Computed values

compound; system; theory; remark; core-level Si 2p3/2 binding-energy shift (relative to Si bonded to 4 I in gaseous SiI4, after adding the adsorbate-free surface's work function) [eV]; initial-state part of the Si 2p3/2 shift (relative to Si bonded to 4 I in gaseous SiI4, after adding the adsorbate-free surface's work function) [eV]; final-state (screening) part of the Si 2p3/2 shift (relative to Si bonded to 4 I in gaseous SiI4, after adding the adsorbate-free surface's work function) [eV]
bare Ru(0001); Si atom (bonded to 3 Ru of the surface) of reacted SiI4 (split into Si (on Ru) and 4 × I (on Ru)), coverage 0.99 per nm²; r²SCAN ΔSCF on r²SCAN+rVV10 geometries; "not checked against measurements; other products may be lower"; -5.29; -2.54; -2.75